According to PBEsol, CN<sub>2</sub>Nb<sub>2</sub>Zr (space group P3m1) has a N(E) within ~0.2 eV of E<sub>F</sub> of 0.406 states/eV per atom, an arithmetic mean of the Voigt and Reuss shear moduli of 169.9 GPa, a Young's modulus E in the Hill approximation of 429.1 GPa, a single-crystal elastic constant C11 of 514.7 GPa, a single-crystal elastic constant C12 of 167.9 GPa and a single-crystal elastic constant C13 of 220.6 GPa. At the PBEsol level, WMoN2 (space group Pmm2) shows a N(E) within ~0.2 eV of E<sub>F</sub> of 0.508 states/eV per atom and a mean Fermi velocity ⟨v<sub>F</sub>⟩ of 5.596 10⁵ m/s. According to rSCAN, N<sub>4</sub>TaW<sub>3</sub> (space group Pmm2) has a N(E) within ~0.2 eV of E<sub>F</sub> of 0.423 states/eV per atom. At the LDA level, NbSe<sub>3</sub>TeTi (space group P3m1) (-1.5% (0001) biaxial strain) shows a N(E) within ~0.2 eV of E<sub>F</sub> of 0.806 states/eV per atom.